germanium (Ge), Znᵢ defect, at the measured lattice, charge +1, spin 1/2, about Td symmetry, nucleus: Ge with 4 Ge at 2.44 to 2.45 Å, 8.5 Å from the atom with the most spin, mean of 12 alike by r²SCAN on HSE06 geometries (remark: probably depends on the cell's size; the isotropic part lacks core polarization) => isotropic hyperfine coupling A_iso of the ⁷³Ge nucleus -2.05 MHz, ⁷³Ge dipolar hyperfine constant T (A∥ = a_iso + 2T) -0.09 MHz
non-crystalline In–Ga–Zn oxide with [In]:[Ga]:[Zn] = 2:1:1, O atom (bonded to 1 In and 2 Ga; 3.07 Å from the defect) at interstitial H (charge +1; as a hydroxyl; nearest metals Ga at 2.3 Å, In at 2.6 Å, In at 2.8 Å, Ga at 3.1 Å and In at 3.2 Å) by r²SCAN (remark: not checked against measurements; a learned potential made the glass; includes a lasting rearrangement of the glass; without the cell's charged background, about 0.2 eV higher per unit of positive charge; with the core hole its sign may differ) => initial-state O 1s core-level binding energy shift relative to the O average in the defect-free film -0.19 eV, initial-state ΔBE(O 1s) vs. the same atom without the defect 0.05 eV
β-Si₃N₄(0001) with respective NH₂ and NH surface densities of 6.0 and 6.0 nm⁻², reaction N-H* + SiH3(NEt2) → N-SiH3* + HNEt2 (first ligand exchange), calculated in a cell of 1.50 square nanometers by HSE06-D3(BJ)//r²SCAN+rVV10 with a ωB97M-V cluster correction (remark: r2SCAN+rVV10 missed its lab check on barriers) => activation energy from the adsorbed state 1.36 eV, ETS relative to the separated reactants 0.80 eV, reverse barrier from the adsorbed products 1.57 eV, maximum rise in energy from any state to a later one on the full reaction and desorption profile 1.36 eV
Zn_Ru in a-Ru₄₆W₂₈N₂₆, mean of the per-site values by PBEsol on r²SCAN geometries (remark: not checked against measurements; a learned potential made the glass; only 1 site gave a value; sites were chosen for an easy hop of the host's atom) => hopping barrier to a neighbouring vacant Ru site 0.22 eV, relative activation energy for vacancy hopping vs Ru (barrier difference less binding) -0.66 eV
a-InZnO (In:Zn = 1:5), O atom (neighbours Zn at 1.97 Å (which has 4 O), Zn at 1.98 Å (5 O), Zn at 2.07 Å (4 O), In at 2.16 Å (5 O); 2.86 Å from the defect) at an O vacancy (charge +2; the missing O was bonded to 2 In and 2 Zn; nearest metals In at 1.8 Å, Zn at 2.2 Å, Zn at 2.5 Å, In at 2.9 Å and Zn at 3.2 Å), 1 eV smearing, energy calibration from the experimental ZnO peak position by r²SCAN with half a core hole (remark: such values missed their lab check; a learned potential made the glass) => O K-edge XAS peak position (5th of 5 peaks) 544.6 eV
non-crystalline In–Ga–Zn oxide with [In]:[Ga]:[Zn] = 10:1:1, In atom (with a share of the trapped electrons; neighbours O at 2.16, 2.17, 2.25, 2.30 and 2.39 Å; nearest metal In at 2.89 Å; 4.62 Å from the defect) at interstitial H (charge -1; as a hydroxyl; nearest metals Ga at 2.5 Å, In at 2.7 Å, In at 2.9 Å, In at 2.9 Å and In at 2.9 Å) by HSE06 ΔSCF on r²SCAN geometries (remark: not checked against measurements; a learned potential made the glass; metals trap two of the electrons, and in HSE06 such forms are almost never as stable as charge +1; without the cell's charged background, about 0.2 eV higher per unit of positive charge) => In 3d binding energy relative to the average for indium in the defect-free film -0.18 eV
phosphosilicate glass with one P to eight Si (modelled as Si32P4O74), reaction P-O + CH3OH → P-OCH3 + H-O of one molecule with one P-O bond, at one 1.59 Å bond picked for a low transition state, with the attacked P bonded to 4 O, and the leaving O to 1 P and 1 Si at an angle of 136° to the bond by r²SCAN+rVV10 (remark: the glass is a bond-switching model; the highest of 2 saddles; the H passes by way of another atom; a higher saddle may lie on the way) => ZPE correction to the barrier measured from the separated reactants (free gas and empty glass) -0.05 eV
clean (110) face of InP, reaction GaCl3(g) → GaCl2* + Cl* (dissociative adsorption; GaCl2 goes to the P atom and Cl to the In atom) at two bonded surface atoms (bare In and bare P), cell cross-section 1.47 nm² parallel to the surface by r²SCAN+rVV10 => qB(reacting P, TS) -0.90 e, qB(reacting In, TS) 1.11 e, qB(reacting Ga, TS) 1.30 e, qB(reacting Cl, TS) -0.64 e
the first intermediate in the aqueous cleavage of the Si-O bond of Si(OSiH3)3-OH (a cluster model of SiO2) by water (helped by NH3), 3 further explicit waters, etchant at 1 mol/L, associative path; at this point: adduct by ωB97M-V/SMD//B3LYP-D4 => Si-O Wiberg bond order (bond to the leaving group) 0.68, IAO net charge q(Si) of the central atom 1.86 e, IAO charge on the leaving O -0.87 e
zircon-type ZrSiO₄, Tiᵢ defect by HSE06 (remark: a lower state may be missing; less sure for a partly filled d or f shell; the host's gap may be too narrow; this method missed its lab check) => charge-state transition level (+1/0) referenced to the VBM 5.52 eV, charge-state transition level (+1/0) under the CBM 0.94 eV
gaseous BCpMe2, name: (cyclopentadienyl)dimethylborane by ωB97M-V//ωB97X-D3(BJ) => contribution of carbon 2p atomic orbitals to the molecular orbital holding the excess electron in the relaxed anion 73 %, contribution of boron 2p atomic orbitals to the molecular orbital holding the excess electron in the relaxed anion 13 %, contribution of hydrogen 1s atomic orbitals to the molecular orbital holding the excess electron in the relaxed anion 8 %, fraction of the excess-electron orbital not spanned by the occupied free-atom shells at the anion equilibrium geometry 5 %, r_rms (added-electron orbital, anion at its optimized geometry) 2.1 Å
gallium phosphide (GaP), (S_{P}–V_{Ga}) defect complex, charge -1, spin 1/2, about Cs symmetry, nucleus: P with 4 Ga at 2.36 to 2.41 Å, 3.98 Å from the atom with the most spin, mean of 2 alike by HSE06 => site spin magnetisation (Voronoi-cell integration) 0.037 electrons, PAW-sphere s spin population of the atom 0.002 electrons, p-projected spin magnetization within the atom's PAW sphere 0.022 electrons